Simulation summary

V-doped ZnO (P63mc, 1.39% of Zn sites substituted, 5.9×10²⁰ cm⁻³), periodic array of neutral dopants, at the undoped r2SCAN lattice, no spin-orbit coupling by TASK on r2SCAN geometries (remark: not checked against measurements) → M_rms·V_cell for dopant scattering of electrons (q = 0.40 Å⁻¹, states 0.54 eV from Ec) 17 eV Å³
Si atom migration along the coincidence-matched Ir(111)/TiN(111) heterointerface with N-terminated TiN, matched at 16:13 surface cells, rotated by 13.9°, TiN strained by 0.8% and 0.8% by r2SCAN (remark: this method missed its lab check; an idealized interface) → energy change on segregation from the lowest-energy site in bulk Ir (negative if energetically favourable) -1.42 eV
monoclinic HfO2 (P21/c, #14), Y_Hf–Nb_Hf, charge -1, spin 1/2, about C1 symmetry, nucleus: O with 1 Nb at 2.02 Å and 2 Hf at 2.07 to 2.12 Å, 2.02 Å from the atom with the most spin by DD-PBE0 on HSE06 geometries (remark: the sign means little, as η is near 1) → ¹⁷O CQ -1.55 MHz
near-interface H interstitial in SiO2/Si(111), 0.1 Å into the amorphous SiO2 from interface 1, bonded to 2 Si at charge +1, bonded to 1 Si at charge -1, Fermi level at the VBM of Si, against H2 molecules by r2SCAN (remark: one site in one model; not checked against measurements) → E^f (q = +1) 0.55 eV, E^f (q = 0) 0.97 eV, E^f (q = -1) 1.45 eV
adsorbed N2H4 on Mo(321) with preadsorbed Cl at 7.2 atoms/nm², 1.11 nm² cell by rev-vdW-DF2 → Bader charge on the adsorbate (net) 0.12 e, adsorption-induced work function change -0.37 eV, highest harmonic vibrational frequency of the adsorbate 3340 cm-1
gaseous Cu(OH)2, name: dihydroxocopper by G0W0@ωB97X-D3(BJ)//ωB97X-D3(BJ) (remark: not checked against measurements) → binding energy of occupied level 7, counted from the highest, with levels of like energy grouped 12.2 eV, binding energy of occupied level 8, counted from the highest, with levels of like energy grouped 12.6 eV, binding energy of occupied level 9, counted from the highest, with levels of like energy grouped 13.1 eV, binding energy of occupied level 10, counted from the highest, with levels of like energy grouped 13.7 eV, binding energy of occupied level 11, counted from the highest, with levels of like energy grouped 14.2 eV, binding energy of occupied level 12, counted from the highest, with levels of like energy grouped 14.6 eV
bare Cu(100), ordered monolayer of the sulfonic acid C6H6O3S (R-SO3H → RSO3* + ½ H2, R = phenyl), 3.94 molecules per nm², 2 per cell by rev-vdW-DF2 (remark: this kind of calculation missed its lab check; such tilts were far too large) → average tail tilt angle from the surface normal 11 °
formation of RhF3* and F* from RhF4* on the Al/Rh-terminated RhAl(110) slab with C preadsorbed at an areal density of 7.9 nm⁻², 1.01 nm² cell by RPBE//rev-vdW-DF2 (remark: the layer has a lower arrangement that the search missed; the surface itself rearranges; counts from the reactant's rearranged layer; may include a further rebuilding of the surface; the layer is metastable; no saddle was found on the path; further bonds break past the saddle) → coverage-induced shift of the proposed path's energy maximum (vs. clean surface, gas-phase reference) -2.58 eV
gaseous Si(O)H(OH), name: hydrido(hydroxo)oxosilicon by G0W0@ωB97X-D3(BJ)//ωB97X-D3(BJ) (remark: not checked against measurements) → binding energy of occupied level 7, counted from the highest, with levels of like energy grouped 20.2 eV, binding energy of occupied level 8, counted from the highest, with levels of like energy grouped 28.7 eV, binding energy of occupied level 9, counted from the highest, with levels of like energy grouped 33.0 eV
germanium (100) surface in the 2×1 reconstruction with one hydrogen atom at each end of every dimer, etch step (*Ge)2(*GeH)Ge• + Br2(g) → (*Ge)2(*GeH)GeBr + Br(g) (the dangling bond taking Br from Br2), 1.28 nm² cell by RPBE//r2SCAN+rVV10 (remark: r2SCAN+rVV10 missed its lab check on barriers; no saddle was found; other bonds change too; semilocal DFT tends to lower or remove radicals' barriers) → effective barrier (largest energy rise from an earlier to a later state along the pathway, including desorption) 0.88 eV
rs-AlN with 12.5 cation% Ga and 12.5 cation% Y, stress-free, one quasi-random Al36Ga6Y6N48 cell by HSE06 on r2SCAN+rVV10 geometries (remark: the same calculation in r2SCAN+rVV10 missed its lab check) → energy referenced to the wurtzite polymorph 393.4 meV per formula unit
clean (110)-oriented GaAs surface, surface Ga atom (bonded to 3 As, and to P of the adsorbate; 0.5 Å below the adsorbate-free surface's top heavy atom) beside intact adsorbed PH3, coverage 0.74 per nm² by HSE06 ΔSCF on r2SCAN+rVV10 geometries (remark: its lab check passed, but had no case like this; its calibration, in a metal, may not carry over) → BE(Ga 2p3/2) relative to E_vac of the surface prior to adsorption (single-line experimental calibration) 1121.95 eV
intermediate of the gas-phase ligand exchange Rh(hfac)(CO)2 + AlCl3 → RhCl(CO)2 + Al(hfac)Cl2, singlet, with both the old and the new bonds; hfac: hexafluoroacetylacetonate by ωB97M-V//ωB97X-D3(BJ) (remark: not checked against measurements) → ΔH(298 K) relative to separated reactants -110.7 kJ/mol
Al/Ru-terminated RuAl(110) with one Ru atom 4.2 Å below the surface replaced by Nb by BEEF-vdW on rescaled rev-vdW-DF2 geometries (remark: the same calculation in rev-vdW-DF2 missed its lab check on pure metals) → substitutional formation energy E_form (Nb supplied by solid niobium, Ru removed to solid ruthenium) 0.56 eV
cubic C (Fd-3m, #227), Be_C–As_C, in its lowest form at each charge by r2SCAN → lowest eigenvalue of the elastic dipole tensor in charge state 0 (positive for lattice expansion) 22.6 eV, intermediate eigenvalue of the elastic dipole tensor in charge state 0 (positive for lattice expansion) 43.9 eV, largest eigenvalue of the defect force-dipole tensor at charge 0 (positive when the defect expands the lattice) 43.9 eV
the product complex of the gas-phase protolysis PtF6 + CH3OH → Pt(CH3O)F5 + HF, triplet by r2SCAN-D4//ωB97X-D3(BJ) (remark: not checked against measurements; strong spin-orbit coupling is left out) → ΔH(298 K) relative to separated reactants -146.9 kJ/mol
the reaction W(CH3)6* → W(CH2)(CH3)5* + H* on Si-terminated tetragonal WSi2(112) precovered with 6.4 Cl per nm², 1.24 nm² cell by harmonic transition-state theory on rev-vdW-DF2 (remark: this method missed its lab check on clean surfaces' barriers; the layer has a lower arrangement that the search missed; the surface itself rearranges; the layer rearranges into a higher form than its reference, and a lower one may exist; may include a further rebuilding of the surface; only an estimate, as no saddle converged; may be too fast, as any rise to the separated fragments isn't counted) → log10 γ (reaction probability per gas-phase collision with the surface, no blocking by the layer, 300 °C) -9.8
polar Pca2₁ HfO2 containing Sr on 6.25% of cation sites together with compensating O-site vacancies on 3.12% of O sites, clamped to the polar phase's (111) plane at -2% biaxial strain, in its own lowest orientation, one quasi-random Hf30Sr2O62 cell by HSE06 on r2SCAN+rVV10 geometries (remark: not checked against measurements) → calculated Eg (counting any defect levels) 5.4 eV
reaction AlH(CH3)2* → Al(CH3)2* + H* on Al-terminated γ-TiAl(110) precovered with 8.8 Cl per nm², 1.37 nm² cell by rev-vdW-DF2 (remark: this method missed its lab check on clean surfaces' barriers; the layer has a lower arrangement that the search missed; the surface itself rearranges; counts from the reactant's rearranged layer; the top may be too high, as its layer is in a higher form than the reactant's; the search may have missed a lower arrangement of the layer; may include a further rebuilding of the surface; the layer is metastable; it binds differently on the clean surface) → ETS(covered) − ETS(clean), both relative to the gas phase 0.66 eV
α-Al2O3 (R-3c, #167), Ni_i, net spin 1 μB at charge +1 and 0 μB at charge 0 by HSE06 + one-dimensional multiphonon theory (remark: one vibration describes it poorly; near or past the s-wave limit, so it only shows fast capture; such values missed their lab check badly, and real capture can be far faster) → direct non-radiative multiphonon capture cross-section for electrons at 300 K, defect initially in charge state +1 5.1e-12 cm², direct non-radiative multiphonon capture cross-section for electrons at 150 K, defect initially in charge state +1 1.1e-11 cm², direct non-radiative multiphonon capture cross-section for electrons at 450 K, defect initially in charge state +1 3.1e-12 cm², electron capture coefficient Cn at 300 K by direct multiphonon capture, initial charge state +1 9.5e-05 cm³/s, apparent activation energy for thermally activated electron capture, from σn(T) near 300 K, capture at charge +1 -0.03 eV
reaction in which aqueous F⁻ cleaves the Si-H bond of SiH(OH)2-H, 3 further explicit waters, etchant at 1 mol/L, associative path by ωB97M-V/C-PCM//B3LYP-D4 (remark: this method missed its lab check; the change with temperature is unreliable) → log10 of the per-bond transition state theory rate in s⁻¹ at 80 °C in 1 M etchant 1.9
pristine iridium (111) substrate, surface Ir atom (bonded to 9 Ir, and to N of the adsorbate; 0.2 Å above the adsorbate-free surface's top heavy atom; one of 2 alike) beside intact adsorbed Hf(NEtMe)4, coverage 0.63 per nm² by PBEsol ΔSCF on r2SCAN+rVV10 geometries (remark: its lab check passed, but had no case like this) → EB(Ir 4f7/2) (EF = 0, calibrated to one experimental line) 60.66 eV, Ir 4f7/2 core-level shift with respect to the substrate line -0.15 eV
bare Ta(110), surface Ta atom (bonded to 10 Ta, and to Cl of the adsorbate; level with the adsorbate-free surface's top heavy atom; one of 3 alike) beside reacted SiMe3Cl (split into C3H9Si (on Ta) and Cl (on Ta)), coverage 0.81 per nm² by r2SCAN on r2SCAN+rVV10 geometries (remark: other products may be lower) → ground-state QTAIM charge of Ta 0.10 e, final-state Bader charge of Ta, including the core-hole charge -0.59 e
diffusion of the pair of substitutional Si and a vacancy on Ni sites along the Σ9 (221)[1-10] symmetric tilt grain boundary in CsCl-type NiAl by PBEsol (remark: not checked against measurements; the defect's lowest form includes an antisite, and might come apart) → segregation energy referenced to the identical defect in bulk NiAl (negative values favor segregation) -1.75 eV
H-decorated V_Si near the SiO2/polar-face 4H-SiC interface, 0.7 Å into the 4H-SiC from interface 1, the Si face, (0001), of 4H-SiC against SiO2 by HSE06 (remark: one site in one model; the defect moves or rebonds away from this site; includes a wider rearrangement of the stack; not checked against measurements) → passivation energy E_pass vs. H2 molecules at EF = Ev + Eg/2 of 4H-SiC (exothermic if negative) -0.48 eV
Te(PO4)(OH)5²⁻ (aq), octahedral, singlet, ligand bound by 1 phosphoryl O; ligand, in any protonation state: phosphate by ωB97M-V/SMD//B3LYP-D4 with no outer waters → WBI(Te–O), ligand phosphoryl group 0.58, lowest Te–hydroxide bond order (Wiberg) 0.59, max Wiberg BO for Te–hydroxo bonds 0.64
MgZn7Se8 (F-43m), Ru on Zn's site, an ordered alloy, on the 4b site with 4 Se neighbours at a mean 2.47 Å by r2SCAN with HSE06 band edges (remark: less sure for a partly filled d or f shell; the host's gap may be too narrow) → double donor level (2+/+) above Ev 0.60 eV, double donor level (2+/+) below Ec 1.90 eV, donor level (+/0) above Ev 1.07 eV, donor level (+/0) below Ec 1.43 eV, acceptor level (0/−) above Ev 1.86 eV, acceptor level (0/−) below Ec 0.64 eV
bixbyite In2O3, Hg_In, on the In site with 6 O neighbours at a mean 2.19 Å, net spin 0 μB at charge +1 and 1 μB at charge 0 by HISS (remark: a lower electronic state was found; the host also self-traps holes; such values missed their lab check) → vertical transition energy for radiative hole capture, initial charge state 0 0.22 eV, vertical excitation energy from the VBM to the defect level, initial charge state +1 2.45 eV
substitutional Rh at the Ti site 2.8 Å below the Si/Ti-terminated C54-TiSi2(131) surface, axes a < b < c by RPBE on rescaled rev-vdW-DF2 geometries (remark: the same calculation in rev-vdW-DF2 missed its lab check on pure metals) → substitutional formation energy E_form (Rh supplied by solid rhodium, Ti removed to solid titanium) 0.53 eV, energy of the impurity at this site relative to the same kind of site 4.6 Å deep (negative means more stable here) 0.25 eV
silicon nitride wet-etch step in which aqueous H3O⁺ breaks the Si-N bond of the model cluster SiF3-NHSiH3 by acid hydrolysis, 4 further explicit waters, etchant at 1 mol/L, associative path by ωB97M-V/SMD//B3LYP-D4 (remark: this method missed its lab check; no saddle was found, so a constrained structure stands in for it; probably too high, as the hydronium must stay beside the bond) → electronic energy of the third transition state (Si–N bond breaking) with respect to the separated reactants -40.5 kJ/mol
neutral hydrolysis of the Si–O bond in SiF3-OPO(OH)2 (a cluster model of phosphosilicate glass) in aqueous solution, 3 further explicit waters, in pure water, associative path by PBE0-D3(BJ)/SMD//B3LYP-D4 (remark: this method missed its lab check) → overall free-energy barrier ΔG‡ (25 °C, largest climb from the reactants or any earlier minimum) 24.8 kJ/mol, log10 of the pseudo-first-order Eyring rate constant per bond in s⁻¹ at 25 °C in pure water 8.4
aqueous-phase oxidation of Zn(OH)(H2O)2-SH (a model cluster for ZnS) with H2O2 at the Zn-S bond, 3 further explicit waters, etchant at 1 mol/L, multistep oxidation by ωB97M-V/SMD//B3LYP-D4 (remark: this method missed its lab check; the change with temperature is unreliable; probably too high, as this functional overestimates saddles with a long O-O bond; the metal has fewer neighbors than in many solids, so may react far more easily than its film; the metal may hold too few waters; ωB97M-V's barriers on metals are below measured ones) → overall free-energy barrier ΔG‡ (80 °C, largest climb from the reactants or any earlier minimum) 134.9 kJ/mol, log10 of the per-bond transition state theory rate in s⁻¹ at 80 °C in 1 M etchant -7.1